Simulation summary

RbSmGeSe4 [P212121] by r2SCAN+rVV10 -> formation energy from the elements -1.34 eV/atom
Li5Ni3Co2O10 [P-1] by r2SCAN+U -> VB1–VB2 splitting in the spin channel of the VBM 0.00 eV
MgNi$_{2}$RhN (magnesium nickel rhodium nitride) [P4/mmm] by r2SCAN meta-GGA -> CIE 1976 lightness 72, colour parameter a* 2, CIELAB b* 7, C* 8
NbCr2P [Cmcm] by r2SCAN meta-GGA -> unscreened plasma frequency 2.28 eV, rms electron group velocity at E$_{F}$ 2.23 ×10⁵ m/s, resistivity–mean free path product (ρλ) 22.5 ×10⁻¹⁶ Ω m², smallest principal plasma frequency 1.85 eV, ω$_{p}$,max 2.78 eV, ρ × λ (best axis) 15.8 ×10⁻¹⁶ Ω m²
Nb3CoAl3Si2 [P-62m] by r2SCAN meta-GGA (remark: metallic, and in good metals electrons carry most of the heat) -> electronic contribution to the thermal conductivity at 300 K (Wiedemann–Franz law) 14 W/(m K), B/G 2.04, longitudinal sound velocity 7.04 km s⁻¹, shear wave velocity 3.83 km s⁻¹, mean sound speed 4.27 km s⁻¹, Θ$_{D}$ 520 K, minimum phonon thermal conductivity 1.4 W/(m K)
Ba-Ag-Ga compound BaAgGa$_{2}$ [R-3m] by r2SCAN meta-GGA -> formation energy from the elements -0.35 eV/atom
Ba3Au2Zn2Sb4 [P-3m1] by HSE06 hybrid DFT -> theoretical E$_{gap}$ 0.00 eV
W2TeSe3 [P-6m2] by r2SCAN+rVV10 -> theoretical slope of the minimum direct gap vs. ln(V/V$_{0}$) -1.93 eV, modulus of hydrostatic compression 38.3 GPa